crystal; space group; case; expt.; method; result
Ir3Si (iridium silicide); Cmcm; -; Ir3Si (I4/mcm): formation enthalpy = -36.7 kcal/mol, or -0.398 eV/atom (298 K); r2SCAN; formation energy -0.20 eV per atom
La3Ti2N6 (lanthanum titanium nitride); I4/mmm; -; -; r2SCAN; magnetic moment 0.00 μB per atom
Zr3ZnGa3 intermetallic; Cmcm; (112) surface; -; r2SCAN; surface energy 1.73 J/m²
Zr3NbC4 (zirconium niobium carbide); R-3m; (01-18) surface; -; r2SCAN; adsorption energy of F by r2SCAN -1.147 eV
RbVN2 (rubidium vanadium nitride); I-42d; -; -; r2SCAN; magnetic moment 0.00 μB per atom
Li2Nb4O11; C2/c; -; -; r2SCAN; formation energy -2.80 eV per atom
CdAs2 (cadmium arsenide); I4_122; -; formation enthalpy = -17.5 kJ/mol (tetragonal, 298 K); r2SCAN; formation energy -0.15 eV per atom
AgAl3As2Se2; P-4m2; -; -; r2SCAN; formation energy -0.67 eV per atom
ZrSiO3; R-3; -; -; r²SCAN+U+rVV10; volume 12.1 Å³ per atom
La2AlTe (lanthanum aluminum telluride); Cmcm; -; -; r²SCAN+rVV10; volume 32.1 Å³ per atom
Cr2Rh3 intermetallic; Cmcm; (001) surface; -; r²SCAN+rVV10; work function 4.69 eV
Th5Ge3 (thorium germanide); P6_3/mcm; -; -; r2SCAN; "shear modulus 42 GPa; Young's modulus 108 GPa"
Ag2CdGeTe3Se; Cm; -; -; r²SCAN+rVV10; bulk modulus 45 GPa
Sb8S3; R-3m; -; -; r²SCAN+rVV10; formation energy -0.09 eV per atom
Cu4Sn7S16 (copper tin sulfide); R3m; P interstitial; -; the study of a defect (r²SCAN, against HSE06's band edges); "defect's formation energy in mid-gap, under the growth that favours it 2.56 eV; interstitial's formation energy in mid-gap, from its element 2.45 eV"
YFe2Ge2 (yttrium iron germanide); I4/mmm; (001) surface; -; r2SCAN; adsorption energy of whole H2O in r2SCAN -0.77 eV
Ba15CdO4F24; Cm; -; -; PBE0; formation energy -3.67 eV per atom
La31V; P4/mmm; -; -; r2SCAN; bulk modulus 19 GPa
La2Pt3ZnSi4 (lanthanum platinum zinc silicide); P-4m2; -; -; r2SCAN; "density 9.44 g/cm³; energy above competing phases -27 meV/atom; cohesive energy 5.58 eV/atom; states at Fermi level 0.34 per eV per atom"
YBiTe3 (yttrium bismuth telluride); R3m; (11-20) surface; -; r²SCAN+rVV10; surface energy 0.67 J/m²
Tb6CoBi2 intermetallic; P-62m; -; -; r2SCAN; formation energy -0.55 eV per atom
BaCu2S2; Pnma; -; -; r²SCAN+rVV10; bulk modulus 78 GPa
Y4MgGa12 intermetallic; Im-3m; -; -; r²SCAN+rVV10; "density 6.20 g/cm³; energy above competing phases 42 meV/atom; cohesive energy 3.82 eV/atom; states at Fermi level 0.44 per eV per atom"
ZnAl10O16 (zinc aluminum oxide); Cm; (20-1) surface; -; r2SCAN; surface energy 1.52 J/m²
Mg5ZnO6 (magnesium zinc oxide); C2/m; -; -; r2SCAN; formation energy -2.76 eV per atom
LaMoO4 (lanthanum molybdenum oxide); C2/c; (010) surface; -; the study of adsorption in HSE06+D4 (starting from r²SCAN's structures); adsorption energy of H2O by HSE06+D4 -0.99 eV
BaTiO3; Amm2; interstitial H; -; r²SCAN, against HSE06's band edges; "defect's donor level, below the conduction-band bottom 0.25 eV; defect's deepest level, from the nearer band edge 0.25 eV; formation energy of interstitial H⁺ at the valence-band top -1.39 eV"
Zr11Os4 intermetallic; Fm-3m; -; -; r2SCAN; formation energy -0.33 eV per atom
Y3SbO7; Cmcm; -; -; r2SCAN; "depth of the self-trapped electron's level 2.60 eV; electron self-trapping energy 0.68 eV; depth of the level of an electron self-trapped on Y 0.00 eV"
Li8Mn4O11 (lithium manganese oxide); P1; -; -; r2SCAN; magnetic moment 0.00 μB per atom
V3AsO; Cmcm; -; -; r2SCAN; "shear modulus 63 GPa; Young's modulus 161 GPa"
Cu2Au intermetallic; Cmcm; (131) surface; -; r2SCAN; surface energy 1.24 J/m²